CuBiSeTe in #166, two-dimensional (2D) nanosheet, 2-layer by DFT-LDA -> IP 5.17 eV
BaOsFeO6 in #149, (11-20) surface, 7.6 Å thin film by hybrid DFT (HSE06) -> total magnetic moment per atom 0.52 μB/atom
Cs2MgI4 in I4/mmm, (100) surface, 14.5 Å film by hybrid DFT (HSE06) -> computed band-gap energy 3.29 eV
InSiTe3 in #162, Te-site Mo (Mo_Te), 1 in every 18 substituted by DFT-LDA (remark: doubtful: it includes the strain energy of another functional's geometry) -> substitution energy E_sub 3.32 eV
Sb4SeTe5 in #44, neutral antisite Se on the Te sublattice (Se_Te) (site 4 of 5), pure-element reservoirs, 30-atom supercell by SevenNet-l3i5 (machine-learned potential) -> E_form -0.08 eV
HfRuSi in #62, (0 1 0) surface, 8.1 Å thin film by mBEEF -> electronic DOS in a window of about ±0.2 eV centered on the Fermi energy 0.682 states/eV per atom
B3NPAs in #8, (0 1 0) surface, 4.4 Å thin film by r²SCAN+D4 -> γ_surf 1.10 J/m²
312 MAX phase Hf3C2Sn, Sn-site Cd (Cd_Sn), 1 in every 6 substituted by DFT (r2SCAN) -> substitution energy E_sub 0.39 eV